Calculated properties

PBEsol run on Mg2Y (I41/amd), (001) surface, 6.9 Å film finished: surface energy = 0.94 J/m2
r²SCAN run on Cs₂CdGeSO₃ (P1) finished: formation energy = -1.56 eV/atom
BEEF-vdW run on Ti₅Co₄Pd (P4/mmm), Ru-on-Co substitution (13-fold site), 1 in every 16 substituted (remark: doubtful: it includes the strain energy of another functional's geometry) finished: substitution energy = -0.62 eV
LDA run on Ca₄PdAg (P4/mmm), neutral Pd vacancy defect, 24-atom simulation cell, with respect to the elemental phases finished: formation energy = 2.01 eV
optB88-vdW run on Sr₂LaYO₈ (Cm) finished: formation energy = -2.74 eV/atom
r²SCAN run on Cu₄ZnCdGe₂S₄Te₄ (P1) finished: onset of strong absorption (10 per μm) = 1.346 eV, reflectance at 589 nm = 28.79 %, refractive index at 589 nm = 3.047, extinction coefficient at 589 nm = 0.860, refractive index at 193 nm = 1.961, extinction coefficient at 193 nm = 2.022
r2SCAN+rVV10 run on Co₅NiAl₆ (P2/m), In-on-Al substitution (site 3 of 3), 1 in every 18 substituted finished: density of states within about 0.4 eV of the Fermi level = 0.523 states/eV per atom
PET-OMAD-S+D3(BJ) (machine-learned potential) run on Cs₂CaZn₂Se₂S₂ (C2/m) finished: shear modulus (Hill average) = 22.11 GPa, Young's modulus (Hill average) = 54.45 GPa, highest zone-centre vibration of the computed cell = 275.6 cm⁻¹, energy of mixing from Cs2CaZn2S4 and Cs2CaZn2Se4 in the C2/m structure = 9.499 meV/atom, Poisson's ratio (Hill average) = 0.231, longitudinal speed of sound in a polycrystal = 3.636 km/s
LDA run on TiSnPtS₆ (R3), 2D sheet, 1-layer finished: mean electron effective mass = 0.87 m_e
PBEsol run on TiPdNiGa (F4̄3m) finished: volume = 13.6 Å³/atom
r2SCAN+rVV10 run on SnSbTe₃ (P2₁/m), P-on-Sb substitution, 1 in every 8 substituted finished: density of states within about 0.4 eV of the Fermi level = 0.386 states/eV per atom
r2SCAN+SOC run on BaGa₃Si (I4mm), neutral Ga antisite on the Si site, 45-atom supercell finished: density of states within about 0.4 eV of the Fermi level = 0.233 states/eV per atom
r2SCAN+rVV10 run on AuAsTe (Pca2₁) finished: formation energy = -0.03 eV/atom
LDA run on (101) YSeF surface (P4/nmm), 10.1 Å thick film finished: electron affinity = 3.02 eV
HSE06 run on Cd3ZnS4 (Pm) finished: lattice constant a = 7.078 Å, lattice constant b = 4.067 Å, lattice constant c = 13.54 Å, β of the conventional cell = 99.75 °
PBEsol run on (100) RbLiZnO₂ surface (C2/m), 14.3 Å thick film finished: electron affinity = 1.19 eV